formula	symmetry	functional	result
Zr2MnFe3	R-3m	r2SCAN	μ_0M (r2SCAN) 0.91 T; μ0H_a (r2SCAN, self-consistent) 1.4 T; upper bound on (BH)_max from self-consistent r2SCAN 165 kJ/m³; magnetic hardness parameter κ (self-consistent r2SCAN) 0.88
Mn₂GeI₆	P3̄1m	r2SCAN	μ_0M (r2SCAN) 0.00 T
FeCo₂	P4/mmm	r2SCAN	μ_0M (r2SCAN) 2.29 T; μ0H_a (r2SCAN, self-consistent) -0.7 T; upper bound on (BH)_max from self-consistent r2SCAN 0 kJ/m³; magnetic hardness parameter κ (self-consistent r2SCAN) 0.00
hexagonal FeGe	P6/mmm	r2SCAN	μ_0M (r2SCAN) 0.00 T